Simulation summary

- tetragonal SnCu2LaSb (space group No. 129): DFT-PBEsol DOS near EF (about ±0.2 eV) 0.149 states/eV per atom
- monoclinic Ni8Co4Fe (space group No. 12), (100)-oriented surface, film 11.6 angstroms in thickness: BEEF-vdW DOS near EF (about ±0.2 eV) 1.163 states/eV per atom, spin polarization near EF -77.26 %, maximum atom-resolved spin moment 2.677 μB
- rhombohedral MnGeTe3 (space group No. 148): DFT-HSE06 DOS near EF (about ±0.2 eV) 0.312 states/eV per atom, spin polarization near EF 99.99 %, maximum atom-resolved spin moment 4.436 μB
- tetragonal MoNb7 (space group No. 139), (100)-oriented surface, film 11.5 angstroms in thickness: SG4 DOS near EF (about ±0.2 eV) 1.155 states/eV per atom
- trigonal HfCu2P2 (space group No. 164), (10-11)-oriented surface, film 8.6 angstroms in thickness: DFT-r2SCAN DOS near EF (about ±0.2 eV) 0.401 states/eV per atom
- tetragonal In2ZnZr3 (space group No. 123), (110)-oriented surface, film 6.5 angstroms in thickness: DFT-HSE06 DOS near EF (about ±0.2 eV) 0.755 states/eV per atom
- cubic GaCoRuZr (space group No. 216): DFT-PBEsol DOS near EF (about ±0.2 eV) 0.147 states/eV per atom, modulus of rigidity (Hill average) 89.41 GPa, Young's modulus (Voigt–Reuss–Hill average) 233.5 GPa, elastic tensor component C11 315.8 GPa, elastic tensor component C12 142.6 GPa, elastic tensor component C44 91.34 GPa
- GaAgAuSc, (110) slab, with a thickness of about 9 Å: BEEF-vdW DOS near EF (about ±0.2 eV) 0.550 states/eV per atom